Simulation summary

r2SCAN predicts that tetragonal TiMo₃ intermetallic (P4/mmm) has an elastic Debye temperature of 385.6 K.
LDA predicts that tetragonal HfNbSn intermetallic (I4mm) has a formation energy of -0.29 eV per atom.
PBEsol gives D019 Fe₃Ga (P6₃/mmc) ((101̄0)-plane biaxial strain: +0.8%) a net magnetic moment of 1.61 μB per atom.
PBEsol gives orthorhombic lanthanum aluminum silicide (La₂AlSi) (Pmc2₁) a resistivity at 300 K of 93.5 μΩ cm.
r2SCAN-L gives orthorhombic Lu₂ScInGaN₅ (Imm2) (remark: doubtful: it includes the strain energy of another functional's geometry) an energy of mixing from Sc3InGaN5 and Lu3InGaN5 in the Imm2 structure of 8.127 meV/atom.
r2SCAN gives HgAl2Se2 (R-3m) (on the lattice of HgGa2Se2) a theoretical band gap of 1.56 eV.
optPBE-vdW gives orthorhombic zirconium selenide (ZrSe₅) (Cmcm) ([001] axis strained uniaxially by -2.4%) a volume of 27.2 Å³ per atom.
LDA gives cubic Ru₃Ga intermetallic (Fm3̄m) a bulk modulus of 280 GPa.
HSE06+D3 gives rhombohedral TaTe₂H (R3m) a lowest optical phonon at the zone centre (negative if imaginary) of 116.4 cm⁻¹.
MS0 gives cubic barium magnesium oxide (Ba₃MgO) (Pm3̄m) a formation energy of -1.09 eV per atom.
HSE06 gives hexagonal calcium zinc germanide (CaZnGe) (P6₃/mmc) a theoretical band gap of 0.00 eV.
r2SCAN0 gives W3MoS3Se5 (P3m1) (at 3 GPa) a theoretical band gap of 1.62 eV.
r2SCAN+D3(BJ) gives MoWSe4 (P-6m2) (remark: without LO-TO splitting) a highest zone-center phonon frequency of 356 cm⁻¹.
r2SCAN predicts that CoBiS (Pmn21) (+2.25% biaxial strain in the (010) plane, other dimensions held) has a lowest optical phonon at the zone centre (negative if imaginary) of 80.65 cm⁻¹.
r2SCAN gives tetragonal NbSiBi (P4/nmm) a density of states within about 0.2 eV of the Fermi level of 0.267 states/eV per atom.
r2SCAN predicts that cubic Mn₂CoGa intermetallic (F4̄3m) ((001)-plane biaxial strain: +2.4%) (remark: without LO-TO splitting) has a highest zone-center phonon frequency of 282 cm⁻¹.
LDA gives InGaTe (P3m1) a theoretical band gap of 0.00 eV.
r2SCAN gives rhombohedral Hf₃TaTi₆Ir₂ intermetallic (R3m) a density of 10.89 g/cm³, a mean distance to the nearest neighbour of 2.713 Å, a lattice constant a of 5.462 Å, a lattice constant c of 24.56 Å, a mean distance from Ta to its 16 nearest neighbours of 3.137 Å and a mean distance from Hf to its 16 nearest neighbours of 3.156 Å.
rigid-ion Morse (force field) gives NaCl-type strontia ([001] axis strained uniaxially by +1.5%) an energy relative to the unstrained cell of 1.821 meV/atom and a uniaxial stress, positive in tension of 2.216 GPa.
r2SCAN predicts that tetragonal magnesium indium tin arsenide (MgIn₂SnAs₄) (I4̄2m) ((001)-plane biaxial strain: +0.5%) has a lowest optical phonon at the zone centre (negative if imaginary) of 61.40 cm⁻¹.
r2SCAN0+SOC predicts that tetragonal Na₂AgPO₄ (I4̄2m) has a theoretical smallest direct gap of 5.376 eV.
rVV10 gives trigonal NbReSeTe₃ (P3m1) a formation energy of -0.18 eV per atom.
HSE06 gives BaAuAs2 (Cmcm) a density of states within about 0.2 eV of the Fermi level of 0.331 states/eV per atom.
LDA predicts that In2Al3AsP4 (R3m) has a hole mass (harmonic mean over directions) of 0.248 m_e.